Computed values

Q: What does HSE06 on r2SCAN geometries give for an O atom (bonded to 2 In and 1 Ga at 1.83 to 2.15 Å) in low-density non-crystalline InGaZnO4 (mass density 5.24 g/cm³) (defect-free, quenched sample 1) (remark: such values missed their lab check; a learned potential made the glass)?
A: The ¹⁷O quadrupolar coupling constant C_Q is 5.34 MHz.